[DFT (PBE)] ScLuGa2O6 (space group P-3m1): density = 6.429 g/cm³, mean distance to the nearest neighbour = 2.005 Å, lattice constant a = 3.390 Å, lattice constant c = 11.82 Å, mean distance from the Ga site to its 5 nearest neighbours = 1.957 Å